Computed values

| Crystal | Symmetry | Method | Remark | ω_max(Γ) [1/cm] |
|---|---|---|---|---|
| Bi2SnSe2Te2 | R3m | GFN1-xTB (tight binding) | without LO-TO splitting | 203 |